DFT results

* TaPt2 in Immm: HSE06 lowest optical phonon at the zone centre (negative if imaginary) 110.5 cm⁻¹
* Ti4Zn in I4/mmm: SevenNet-l3i5 (machine-learned potential) lowest optical phonon at the zone centre (negative if imaginary) 75.63 cm⁻¹
* Hf₅TiS₆ in P6̄2m, no. 189, (0001) biaxial strain, ε∥ = +2%, ε⊥ = 0: PBEsol lowest optical phonon at the zone centre (negative if imaginary) 122.1 cm⁻¹
* pyrochlore Lu2Ti2O7 in Fd-3m, +1% biaxial strain in the (001) plane: r2SCAN lowest optical phonon at the zone centre (negative if imaginary) -34.93 cm⁻¹, mean electronic relative permittivity 5.480, long-wavelength refractive index (mean over directions) 2.341, birefringence (extraordinary less ordinary index) -0.015
* Y₂CuAgC in P4/mmm, no. 123: HISS lowest optical phonon at the zone centre (negative if imaginary) 67.68 cm⁻¹
* SnZrSe₄ in I4̄, no. 82: PBEsol lowest optical phonon at the zone centre (negative if imaginary) 36.73 cm⁻¹
* ScB₄N₅ in I4̄m2, no. 119: MACE-MPA-0 (machine-learned potential) lowest optical phonon at the zone centre (negative if imaginary) 91.74 cm⁻¹
* Hf₂TaNbC₄ in P2/m, no. 10: PET-OMat-S (machine-learned potential) lowest optical phonon at the zone centre (negative if imaginary) 115.0 cm⁻¹
* TiCoAl in I4mm, no. 107: MACE-MPA-0 (machine-learned potential) lowest optical phonon at the zone centre (negative if imaginary) 143.2 cm⁻¹
* ordered W₀.₇₅Mo₀.₂₅Ta₂ in Immm, no. 71: EAM (force field) lowest optical phonon at the zone centre (negative if imaginary) 73.55 cm⁻¹
* Ni₂B in I4/mcm, no. 140, 6 GPa: PBEsol lowest optical phonon at the zone centre (negative if imaginary) 167.8 cm⁻¹
* Na2Rh in Fm-3m, at 1 GPa: r2SCAN lowest optical phonon at the zone centre (negative if imaginary) 155.6 cm⁻¹